DFT results

Q: What does DFT (r2SCAN) give for hexagonal LaAu<sub>2</sub> (space group #191)?
A: The ΔH<sub>f</sub> is -0.89 eV/atom.

Task: estimate the DFT (PBE) result for cubic SmMgAu<sub>2</sub> (space group #225).
Answer: ΔH<sub>f</sub> -0.76 eV/atom

Task: estimate the r2SCAN+rVV10 result for rhombohedral Na<sub>4</sub>LiBi (space group #160).
Answer: ΔH<sub>f</sub> -0.28 eV/atom

Q: What does r2SCAN+rVV10 give for cubic IrPSe (space group #198)?
A: The ΔH<sub>f</sub> is -0.75 eV/atom.

Task: estimate the DFT (PBE) result for tetragonal Gd<sub>4</sub>MgZn (space group #123).
Answer: ΔH<sub>f</sub> -0.14 eV/atom

Q: What does DFT (r2SCAN) give for tetragonal Cs<sub>2</sub>MgF<sub>4</sub> (space group #139)?
A: The ΔH<sub>f</sub> is -3.34 eV/atom.

Q: What does r2SCAN+rVV10 give for rhombohedral MgGaSbTe (space group #160)?
A: The ΔH<sub>f</sub> is -0.53 eV/atom.

Task: estimate the DFT (r2SCAN) result for layered LiRhO2 (space group R-3m).
Answer: ΔH<sub>f</sub> -1.43 eV/atom

Q: What does r2SCANh give for tetragonal LiBi<sub>2</sub>O<sub>2</sub>Br<sub>3</sub> (space group #139)?
A: The ΔH<sub>f</sub> is -1.33 eV/atom.

Q: What does r2SCAN+rVV10 give for orthorhombic Cu<sub>2</sub>GeBr<sub>4</sub> (space group #65)?
A: The ΔH<sub>f</sub> is -0.38 eV/atom.

Q: What does r2SCAN+rVV10 give for Rb3TaTe4 (space group Cmcm) (no spin)?
A: The ΔH<sub>f</sub> is -0.94 eV/atom.

Task: estimate the DFT (r2SCAN) result for monoclinic Rb<sub>3</sub>K<sub>5</sub>O<sub>4</sub> (space group #8).
Answer: ΔH<sub>f</sub> -1.12 eV/atom

Q: What does DFT (r2SCAN) give for orthorhombic Ba<sub>3</sub>Sb<sub>2</sub> (tribarium diantimonide) (space group #63)?
A: The ΔH<sub>f</sub> is -1.24 eV/atom.
Experiment gives Ba3Sb2 (phase not stated) a formation enthalpy of -733 kJ/mol.

Task: estimate the DFT (r2SCAN) result for rhombohedral Y<sub>2</sub>O<sub>3</sub> (yttria) (space group #167).
Answer: ΔH<sub>f</sub> -3.82 eV/atom
In the lab, Y2O3 (cubic, Ia-3) shows a formation enthalpy of -455.4 kcal/mol (298 K).

Q: What does DFT (PBE) give for cubic MgTe (magnesium telluride) (space group #223)?
A: The ΔH<sub>f</sub> is -0.80 eV/atom.
In experiments on MgTe (phase not stated), the formation enthalpy is -209.3 kJ/mol (298.15 K).

Q: What does DFT (r2SCAN) give for monoclinic Lu<sub>2</sub>MnPt<sub>2</sub> (space group #15)?
A: The ΔH<sub>f</sub> is -1.03 eV/atom.